Relaxed structures from a DFT study of the reaction MoCp(CO)2(NO)* → Mo(CO)2(NO)* + (Cp)* on Mo(321) precovered with 10.8 O per nm²

They can include metastable forms and reference structures, such as a clean host or a free molecule. Learned potentials proposed many of the starting structures, and made any amorphous part.

A slab (Mo99O18), relaxed in rev-vdW-DF2 with the first 45 atoms held:
117
Lattice="13.6343 0 0 -5.9991 12.2436 0 0 0 27.5" pbc="T T F"
Mo 0 0 6
Mo 2.363 1.36 6
Mo 4.727 2.721 6
Mo 7.09 4.081 6
Mo 9.453 5.442 6
Mo -1.818 6.802 6
Mo 0.545 8.162 6
Mo 2.909 9.523 6
Mo 5.272 10.883 6
Mo 9.271 0.291 6.841
Mo 11.635 1.652 6.841
Mo 0.364 3.012 6.841
Mo 2.727 4.373 6.841
Mo 5.09 5.733 6.841
Mo 7.453 7.093 6.841
Mo -3.818 8.454 6.841
Mo -1.454 9.814 6.841
Mo 0.909 11.175 6.841
Mo 4.908 0.583 7.683
Mo 7.272 1.943 7.683
Mo 9.635 3.304 7.683
Mo -1.636 4.664 7.683
Mo 0.727 6.025 7.683
Mo 3.09 7.385 7.683
Mo 5.454 8.745 7.683
Mo 7.817 10.106 7.683
Mo -3.454 11.466 7.683
Mo 0.545 0.875 8.525
Mo 2.909 2.235 8.525
Mo 5.272 3.595 8.525
Mo 7.635 4.956 8.525
Mo 9.998 6.316 8.525
Mo -1.272 7.677 8.525
Mo 1.091 9.037 8.525
Mo 3.454 10.397 8.525
Mo 5.817 11.758 8.525
Mo 9.817 1.166 9.366
Mo 12.18 2.526 9.366
Mo 0.909 3.887 9.366
Mo 3.272 5.247 9.366
Mo 5.636 6.608 9.366
Mo 7.999 7.968 9.366
Mo -3.272 9.328 9.366
Mo -0.909 10.689 9.366
Mo 1.454 12.049 9.366
Mo 3.079 0.11 10.21
Mo 5.436 1.454 10.22
Mo 7.798 2.803 10.224
Mo 10.163 4.175 10.179
Mo -1.093 5.54 10.175
Mo 1.279 6.904 10.191
Mo 3.645 8.279 10.206
Mo 6.016 9.643 10.193
Mo -5.272 10.991 10.221
Mo 1.099 1.76 11.036
Mo 8.186 5.833 11.049
Mo -3.078 7.204 11.038
Mo -0.716 8.56 11.045
Mo 12.374 0.406 11.07
Mo 3.443 3.104 11.07
Mo 5.819 4.463 11.062
Mo 1.633 9.933 11.069
Mo 3.989 11.31 11.069
Mo 10.334 2.049 11.916
Mo -0.931 3.403 11.875
Mo 1.421 4.757 11.925
Mo 3.809 6.117 11.908
Mo 6.186 7.464 11.914
Mo 8.536 8.834 11.922
Mo -2.739 10.198 11.925
Mo -0.409 11.554 11.906
Mo 7.934 0.693 11.974
Mo 10.739 5.087 12.681
Mo -0.496 6.43 12.713
Mo 1.879 7.775 12.742
Mo 4.275 9.179 12.667
Mo 6.532 10.532 12.745
Mo 3.608 1.006 12.774
Mo 5.912 2.353 12.796
Mo 8.363 3.68 12.766
Mo -4.755 11.909 12.774
Mo 12.902 1.353 13.503
Mo 1.554 2.672 13.558
Mo 3.841 4.115 13.589
Mo 6.253 5.33 13.617
Mo 8.675 6.595 13.592
Mo -2.636 7.984 13.602
Mo -0.276 9.336 13.6
Mo 2.151 10.756 13.616
Mo 4.487 12.223 13.576
O 9.498 4.649 14.245
O -1.829 6.036 14.223
O 0.555 7.399 14.249
O 2.977 8.823 14.199
O 7.024 3.293 14.276
Mo 8.835 9.53 14.279
Mo -2.334 10.952 14.288
Mo 10.668 2.858 14.406
Mo -0.683 4.338 14.503
Mo 4.043 6.967 14.514
Mo 6.48 8.233 14.465
Mo -0.066 12.201 14.507
Mo 8.212 1.521 14.607
Mo 1.692 5.585 14.631
O 11.536 1.139 14.945
O 2.441 3.774 15.016
O 4.852 5.187 15.029
O 7.271 6.474 15.007
O 9.575 7.82 15.011
O -1.72 9.185 15.022
O 0.706 10.441 15.015
O 3.089 11.975 15.008
O 5.184 8.167 15.737
O 6.649 1.056 15.791
O 9.334 2.45 15.775
O 2.703 6.556 15.872
O 0.244 4.889 15.951
